{"compound": "Sr10CuFe4O20", "space_group": "I4/m", "method": "r2SCAN+U", "ω_p [eV]": 2.01, "RMS Fermi velocity [×10⁵ m/s]": 5.72, "product of electrical resistivity ρ and carrier mean free path λ [×10⁻¹⁶ Ω m²]": 73.2, "minimum plasma frequency [eV]": 0.42, "largest principal plasma frequency [eV]": 2.45, "resistivity–mean free path product along the best axis [×10⁻¹⁶ Ω m²]": 50.0}
{"compound": "InSb2Se", "space_group": "Cm", "method": "r2SCAN+rVV10", "ω_p [eV]": 2.64, "RMS Fermi velocity [×10⁵ m/s]": 5.73, "product of electrical resistivity ρ and carrier mean free path λ [×10⁻¹⁶ Ω m²]": 44.4, "minimum plasma frequency [eV]": 2.24, "largest principal plasma frequency [eV]": 3.06, "resistivity–mean free path product along the best axis [×10⁻¹⁶ Ω m²]": 36.2}
{"compound": "Ca2PtAg", "space_group": "Fm-3m", "method": "r²SCAN", "ω_p [eV]": 5.28, "RMS Fermi velocity [×10⁵ m/s]": 6.45, "product of electrical resistivity ρ and carrier mean free path λ [×10⁻¹⁶ Ω m²]": 13.0}
{"compound": "NbRhPt4", "space_group": "C2/m", "method": "r²SCAN", "ω_p [eV]": 4.42, "RMS Fermi velocity [×10⁵ m/s]": 3.66, "product of electrical resistivity ρ and carrier mean free path λ [×10⁻¹⁶ Ω m²]": 10.1, "minimum plasma frequency [eV]": 4.29, "largest principal plasma frequency [eV]": 4.56, "resistivity–mean free path product along the best axis [×10⁻¹⁶ Ω m²]": 9.31}